First-principles data

Q: What does transition-state theory on ωB97M-V//r2SCAN+rVV10 give for the reaction Ru(C5H5)* + H2 → RuH* + CpH on amorphous Al2O3 with 7.2 OH/nm² after ruthenocene reacts as O-H* + RuCp2 → O-Ru(C5H5)* + CpH (1.11 nm² slab cell, gas phase at 10 Pa) (remark: not checked against measurements; a bond of the adsorbed molecule is much longer than in the gas; a lower path may exist; one patch of a glass that a learned potential made; the product can fall back, so it assumes a further step that takes 1 s; the slab has a lower form; with estimated vibrations)?
A: The base-10 logarithm of the per-site net rate in s⁻¹ at 150 °C, assuming no competing reactions is -18.1, the base-10 logarithm of the per-site net rate in s⁻¹ at 250 °C, assuming no competing reactions is -16.8, the base-10 logarithm of the per-site net rate in s⁻¹ at 350 °C, assuming no competing reactions is -16.0 and the base-10 logarithm of the per-site net rate in s⁻¹ at 450 °C, assuming no competing reactions is -15.4.

Q: What does transition-state theory on r2SCAN+rVV10 give for the reaction HfCp2Me2 → C12H15Hf* + H* (by C-H scission; HfCp2Me2 = bis(cyclopentadienyl)dimethylhafnium) at a full inhibitor layer of acetic acid (bound by AcOH → C2H3O2* + ½ H2; 7.6 per nm²) on bare Ru(0001) surface (1.57 nm² slab cell, gas phase at 10 Pa) (remark: not checked against measurements; a surface atom is drawn up, over an unknown barrier; from a constrained structure, not a true saddle; the final products' energy is unknown; the inhibitors move aside, over an unknown barrier; with estimated vibrations)?
A: The base-10 logarithm of the per-site net rate in s⁻¹ at 150 °C, assuming no competing reactions is -68.3, the base-10 logarithm of the per-site net rate in s⁻¹ at 250 °C, assuming no competing reactions is -55.9 and the base-10 logarithm of the per-site net rate in s⁻¹ at 350 °C, assuming no competing reactions is -47.4.

Q: What does ωB97M-V//r2SCAN+rVV10 give for the reaction MoOCl4 → MoOCl3* + Cl* on amorphous SiO2 with 4.1 F per nm² (1.45 nm² cell) (remark: not checked against measurements; one patch of a glass that a learned potential made; the slab has a lower form)?
A: The reaction energy to the adsorbed products, relative to the separated reactants is -1.02 eV.

Q: What does transition-state theory on HSE06-D3(BJ)//r2SCAN+rVV10 give for the reaction Ru(tmm)(CO)3 → C7H5O3Ru* + H* (by C-H scission, and then H2O leaves to the gas; Ru(tmm)(CO)3 = tricarbonyl(trimethylenemethane)ruthenium) at a full inhibitor layer of aniline (bound by aniline + OH* → C6H6N* + H2O; 3.6 per nm²) on OH-covered wurtzite CoO(0001) (5.7 bridging OH/nm²) as a model for the native oxide on Co (1.40 nm² slab cell, gas phase at 10 Pa) (remark: not checked against measurements; an upper limit; from a constrained structure, not a true saddle; with estimated vibrations)?
A: The Arrhenius activation energy for reaction from the adsorbed state (250 °C) is 2.01 eV, the log10[k(250 °C)/s⁻¹] for the adsorbed precursor state reacting is -6.5 and the log10 γ (γ = reaction probability per collision) at 250 °C is -18.5.

Q: What does transition-state theory on rev-vdW-DF2//r2SCAN+rVV10 give for the reaction LaCp3 → C15H14La* + H* (by C-H scission; LaCp3 = tris(cyclopentadienyl)lanthanum) at a full inhibitor layer of butanethiol (bound by BuSH → C4H9S* + ½ H2; 6.1 per nm²) on bare W(110) (1.48 nm² cell, gas at 10 Pa) (remark: not checked against measurements; from a constrained structure, not a true saddle; the inhibitors move aside, over an unknown barrier; with estimated vibrations)?
A: The Arrhenius activation energy for reaction from the adsorbed state (250 °C) is 7.38 eV, the log10[k(250 °C)/s⁻¹] for the adsorbed precursor state reacting is -60.1 and the log10 γ (γ = reaction probability per collision) at 250 °C is -73.5.

Q: What does r2SCAN+rVV10 give for H2 adsorbed on a full inhibitor layer of CF3COOH (bound by CF3COOH → C2O2F3* + ½ H2; 5.6 per nm²) on clean (100)-oriented TiN surface (simulation cell cross-section 1.78 nm²)?
A: The change in the surface-normal dipole moment per cell on adsorption, positive if its positive end is on the vacuum side is 0.00 e Å, the adsorption-induced work function change is 0.00 eV, the ZPE correction to the adsorption energy is 0.02 eV and the ΔS_ads (harmonic, 250 °C, 1 bar) is -40 J/(mol K).

Task: estimate the transition-state theory on optB88-vdW//r2SCAN+rVV10 result for the reaction O-H* + HfCp(NMe2)3 → O-Hf(C5H5)(NMe2)2* + HNMe2 (HfCp(NMe2)3 = (cyclopentadienyl)tris(dimethylamido)hafnium) on hydroxylated (-111) surface of monoclinic HfO2 with terminal and bridging OH coverages of 2.3 and 2.3 nm⁻², respectively (1.31 nm² slab cell, gas phase at 10 Pa) (remark: r2SCAN+rVV10 missed its lab check on sticking probabilities; a lower path may exist).
Answer: base-10 logarithm of the per-site net rate in s⁻¹ at 150 °C, assuming no competing reactions 4.1, base-10 logarithm of the per-site net rate in s⁻¹ at 250 °C, assuming no competing reactions 4.1, base-10 logarithm of the per-site net rate in s⁻¹ at 350 °C, assuming no competing reactions 4.0 and base-10 logarithm of the per-site net rate in s⁻¹ at 450 °C, assuming no competing reactions 3.8

Task: estimate the transition-state theory on optB88-vdW//r2SCAN+rVV10 result for tricarbonyl(cycloheptatriene)molybdenum adsorbed on bare Co(0001) surface (simulation cell cross-section 0.84 nm²) (remark: not checked against measurements).
Answer: Arrhenius desorption activation energy of the intact molecule at 250 °C 2.45 eV, log10(k_des/s⁻¹) for molecular desorption at 150 °C -8.5, log10(k_des/s⁻¹) for molecular desorption at 250 °C -2.9, log10(k_des/s⁻¹) for molecular desorption at 350 °C 0.9 and log10(k_des/s⁻¹) for molecular desorption at 450 °C 3.6

Task: estimate the optB88-vdW//r2SCAN+rVV10 result for the reaction Hf(NMe2)4 → C8H23HfN4* + H* (by C-H scission; Hf(NMe2)4 = tetrakis(dimethylamido)hafnium) at a full inhibitor layer of butanal (bound by butanal → C4H7O* + ½ H2; 5.4 per nm²) on bare Pt(111) surface (simulation cell cross-section 1.67 nm²) (remark: not checked against measurements; a product has no bond to the surface, and might desorb; the inhibitors move aside, over an unknown barrier; the reference layer relaxed to a lower form).
Answer: reaction energy to the adsorbed products, relative to the separated reactants 0.57 eV

Q: What does r2SCAN+rVV10 give for the reaction Ru(tmm)(CO)3 → RuC7H6O3* (in which the surface's O-H bond parts; Ru(tmm)(CO)3 = tricarbonyl(trimethylenemethane)ruthenium) at a full inhibitor layer of aniline (bound by aniline + OH* → C6H6N* + H2O; 3.3 per nm²) on hydroxylated hexagonal La2O3(0001) (10.0 OH/nm²) (simulation cell cross-section 1.20 nm²) (remark: not checked against measurements; includes a rearrangement of the surface; other bonds change too; the inhibitors move aside, over an unknown barrier; the slab has a lower form; the surface has many forms, and lower ones may exist)?
A: The reaction energy to the adsorbed products, relative to the separated reactants is -0.56 eV.

Task: estimate the transition-state theory on r2SCAN+rVV10 result for the reaction [C4H11O3P]* + Ru(tmm)(CO)3 → [C4H11O3P]Ru(tmm)(CO)2* + CO (Ru(tmm)(CO)3 = tricarbonyl(trimethylenemethane)ruthenium) at a full inhibitor layer of butylphosphonic acid (bound by BuPO3H2 + OH* → PC4H10O3* + H2O; 3.8 per nm²) on OH-terminated disordered RuO2 layer on Ru(0001) at 3.8 OH/nm², modelling native ruthenium oxide (1.57 nm² slab cell, gas phase at 10 Pa) (remark: not checked against measurements; one patch of a glass that a learned potential made; with estimated vibrations).
Answer: base-10 logarithm of the per-site net rate in s⁻¹ at 150 °C, assuming no competing reactions -13.9, base-10 logarithm of the per-site net rate in s⁻¹ at 250 °C, assuming no competing reactions -11.4 and base-10 logarithm of the per-site net rate in s⁻¹ at 350 °C, assuming no competing reactions -9.7

Q: What does optB88-vdW//r2SCAN+rVV10 give for the reaction [C6H6N]* + AlCl3 → Cl* + [C6H6N]AlCl2 at a full inhibitor layer of aniline (bound by aniline → C6H6N* + ½ H2; 5.4 per nm²), less one molecule per cell, on bare Cu(111) surface (simulation cell cross-section 1.48 nm²) (remark: not checked against measurements)?
A: The energy of the separated products relative to the separated reactants is -0.25 eV.

Task: estimate the transition-state theory on rev-vdW-DF2//r2SCAN+rVV10 result for the reaction [C2H3O2]* + MoCl5 → Cl* + [C2H3O2]MoCl4* at a full inhibitor layer of acetic acid (bound by AcOH + OH* → C2H3O2* + H2O; 4.1 per nm²), less one molecule per cell, on native oxide of molybdenum, modeled as amorphous MoO3 with 4.1 OH per nm² (1.46 nm² slab cell, gas phase at 10 Pa) (remark: not checked against measurements; an unconfirmed saddle; one patch of a glass that a learned potential made; the reference layer relaxed to a lower form; with estimated vibrations).
Answer: log10[k(400 °C)/s⁻¹] for the adsorbed precursor state reacting 3.0

Task: estimate the optB88-vdW//r2SCAN+rVV10 result for the reaction Ru(cymene)(chd·H)* + H2 → RuH(cymene)(chd·H)* + H* (with that H on an atom that held the fragment) on hydroxylated monoclinic ZrO2(-111), with 4.5 bridging OH per nm², carrying the product of O-H* + Ru(cymene)(chd) → O-Ru(cymene)(chd·H)* (1.33 nm² cell) (remark: not checked against measurements; a lower path may exist).
Answer: activation barrier from the adsorbed state 0.89 eV and transition-state energy referenced to the reactants at infinite separation 0.77 eV

Task: estimate the transition-state theory on r2SCAN+rVV10 (no better than guessing on published processes) result for the initial uptake of tricarbonyl(trimethylenemethane)ruthenium with no inhibitor on Co(0001), with a full layer of H in fcc hollows versus amorphous SiO2 with 4.1 OH per nm² (precursor at 10 Pa) (remark: this method missed its lab check on sticking probabilities; first steps on ideal surfaces, not a film's selectivity; one patch of a glass that a learned potential made; the reference surface relaxed to a lower form; the slab has a lower form; this approach missed its lab check on selectivity; uptake on H-covered Co may be too low).
Answer: log10(rate on H-covered Co / rate on SiO2) at 150 °C -15.6

Q: What does transition-state theory on rev-vdW-DF2//r2SCAN+rVV10 give for the reaction [C5H7O2]* + Ru(C6H6)(chd) → [C5H7O2]Ru(C6H6)* + chd (Ru(C6H6)(chd) = (benzene)(1,3-cyclohexadiene)ruthenium) at a full inhibitor layer of acetylacetone (enol) (bound by Hacac + NH2* → C5H7O2* + NH3; 3.4 per nm²) on amorphous Si3N4 with surface densities of 4.3 NH2 and 4.3 NH per nm² (1.16 nm² slab cell, gas phase at 10 Pa) (remark: not checked against measurements; from a constrained structure, not a true saddle; its edge-sharing tetrahedra may be unusually reactive; one patch of a glass that a learned potential made; the products lie above the transition state; the slab has a lower form; with estimated vibrations)?
A: The base-10 logarithm of the per-site net rate in s⁻¹ at 150 °C, assuming no competing reactions is -28.8, the base-10 logarithm of the per-site net rate in s⁻¹ at 250 °C, assuming no competing reactions is -22.7 and the base-10 logarithm of the per-site net rate in s⁻¹ at 350 °C, assuming no competing reactions is -18.8.

Q: What does r2SCAN+rVV10 give for the reaction [C6H6N]* + Ru(tmm)(CO)3 → [C6H6N]Ru(tmm)(CO)2* + CO (Ru(tmm)(CO)3 = tricarbonyl(trimethylenemethane)ruthenium) at a full inhibitor layer of aniline (bound by aniline → C6H6N* + H*; 3.6 per nm²) on bare CoSi2(111) with the surface stacking sequence Si/Co/Si (simulation cell cross-section 1.10 nm²) (remark: not checked against measurements; from a constrained structure, not a true saddle)?
A: The transition-state energy referenced to the reactants at infinite separation is 4.76 eV and the activation barrier from the adsorbed state is 5.39 eV.

Q: What does ωB97M-V//r2SCAN+rVV10 give for the reaction Ru(C5H5)* + H2 → RuH* + CpH on amorphous Ta2O5 with 4.7 OH/nm² after ruthenocene reacts as O-H* + RuCp2 → O-Ru(C5H5)* + CpH (simulation cell cross-section 1.27 nm²) (remark: not checked against measurements; from a constrained structure, not a true saddle; one patch of a glass that a learned potential made; the reference surface relaxed to a lower form; the slab has a lower form)?
A: The transition-state energy referenced to the reactants at infinite separation is 0.35 eV.

Task: estimate the optB88-vdW//r2SCAN+rVV10 result for the reaction O-[C3H9Si]* + Hf(NMe2)4 → O-Hf(NMe2)3* + [C3H9Si]NMe2 (Hf(NMe2)4 = tetrakis(dimethylamido)hafnium) at a full inhibitor layer of (dimethylamino)trimethylsilane (bound by SiMe3(NMe2) + H* → SiC3H9* + C2H7N; 2.3 per nm²), less one molecule per cell, on hydroxylated rutile SnO2(110) with terminal and bridging OH at 4.7 and 4.7 per nm² respectively (simulation cell cross-section 1.29 nm²) (remark: not checked against measurements; other bonds change too; sensitive to the slab's thickness).
Answer: reaction energy to the adsorbed products, relative to the separated reactants -1.46 eV and energy of the separated products relative to the separated reactants -1.30 eV

Task: estimate the transition-state theory on rev-vdW-DF2//r2SCAN+rVV10 result for the reaction Ru(tmm)(CO)3 → Ru(tmm)(CO)2* + CO* (Ru(tmm)(CO)3 = tricarbonyl(trimethylenemethane)ruthenium) at a full inhibitor layer of butanethiol (bound by BuSH → C4H9S* + H*; 2.5 per nm²), less one molecule per cell, on bare TiC(100) (1.21 nm² cell, gas at 10 Pa) (remark: not checked against measurements; the product can fall back, so it assumes a further step that takes 1 s; with estimated vibrations).
Answer: base-10 logarithm of the per-site net rate in s⁻¹ at 150 °C, assuming no competing reactions -11.5, base-10 logarithm of the per-site net rate in s⁻¹ at 250 °C, assuming no competing reactions -11.9 and base-10 logarithm of the per-site net rate in s⁻¹ at 350 °C, assuming no competing reactions -12.4

Q: What does r2SCAN+rVV10 give for the reaction C3H4F3S* → C3H3F3 + SH* at a full inhibitor layer of CF3C2H4SH (bound by CF3C2H4SH → C3H4SF3* + ½ H2; 5.9 per nm²) on bare Mo(110) surface (simulation cell cross-section 1.54 nm²) (remark: this method missed its lab check on layers' densities and losses; from a constrained structure, not a true saddle; the products lie above the transition state; the saddle may be that of another motion)?
A: The energy barrier is 1.17 eV.

Task: estimate the transition-state theory on optB88-vdW//r2SCAN+rVV10 (no better than guessing on published processes) result for the initial uptake of tricarbonyl(cycloheptatriene)molybdenum with no inhibitor on bare Mo(110) vs. hydroxylated m-ZrO2(-111), σ(μ-OH) = 4.5 nm⁻² (precursor gas at 10 Pa) (remark: r2SCAN+rVV10 missed its lab check on sticking probabilities; first steps on ideal surfaces, not a film's selectivity; the limits are for a further step that takes 1 s or no time; this approach missed its lab check on selectivity; uptake on Mo(110) may be too high).
Answer: log10 uptake-rate ratio, Mo(110) over ZrO2, at 150 °C (lower bound) 0.5, log10 uptake-rate ratio, Mo(110) over ZrO2, at 250 °C (lower bound) 1.5, log10 uptake-rate ratio, Mo(110) over ZrO2, at 350 °C (lower bound) 2.3, upper end of the range of log10(rate on Mo(110) / rate on ZrO2) for uptake at 150 °C 10.2, upper end of the range of log10(rate on Mo(110) / rate on ZrO2) for uptake at 250 °C 11.8 and upper end of the range of log10(rate on Mo(110) / rate on ZrO2) for uptake at 350 °C 12.8

Q: What does transition-state theory on r2SCAN+rVV10 give for the reaction Si-H* + GeCl4 → Si-Cl* + GeHCl3 on Si0.5Ge0.5(100)-(2×1) with the dangling bond of each dimer atom saturated by one H (1.22 nm² slab cell, gas phase at 10 Pa) (remark: this method missed its lab check on sticking probabilities; one random arrangement of the alloy; with estimated vibrations)?
A: The log10(ν / s⁻¹) of the reaction out of the adsorbed state at 250 °C is 12.5 and the log10[k(250 °C)/s⁻¹] for the adsorbed precursor state reacting is 0.0.